Calculated properties

[r2SCAN+rVV10] CdZnTeS [R3m]: net moment = 0.00 μB per atom
[r²SCAN] ordered Hf₀.₅Zr₀.₅C [P4/mmm]: net moment = 0.00 μB per atom
[r2SCAN+rVV10] In₄SnBi₄ [I4/m]: net moment = 0.00 μB per atom
[r2SCAN+U] NiTi2O2(PO4)2 [P21/c] (remark: the magnetic order is undecided): net moment = 0.13 μB per atom
[r²SCAN] Ni₃AlO₆ [R3] (remark: the magnetic order is undecided): net moment = 0.30 μB per atom
[r²SCAN] Al₂Hf₅N₃ [R3̄m]: net moment = 0.00 μB per atom
[r2SCAN+D4] GeTeSe [P2₁/c]: net moment = 0.00 μB per atom
[r²SCAN] Y₃Rh₆Ga₅ [Pmmn]: net moment = 0.00 μB per atom
[rev-vdW-DF2] Mg₂Ga₂SeS₄ [P3̄m1]: net moment = 0.00 μB per atom
[PBEsol] Ti₃Pd₂ [P4/mmm]: net moment = 0.00 μB per atom
[r²SCAN] UMoC2 [Pnma]: net moment = 0.00 μB per atom
[r2SCAN+rVV10] Li₂BaSiS₄ [I4̄2m]: net moment = 0.00 μB per atom
[r2SCAN+rVV10] La₂SnS₅ [Pbam]: net moment = 0.00 μB per atom
[r²SCAN] Co₅Os₃ [Cmmm]: net moment = 1.00 μB per atom
[r2SCAN+rVV10] AuIn₃O₆ [P1̄]: net moment = 0.00 μB per atom
[r2SCAN+rVV10] Pr₅Pd₂Bi [I4/mcm] (remark: 4f moments left out): net moment = 0.00 μB per atom